Benchmark for Ti4S5 (P63/mmc)

Density: calculated: r2SCAN+rVV10 4 g/cm³ | expt.: 3.93 g/cm³ (X-ray density, X-ray powder diffraction)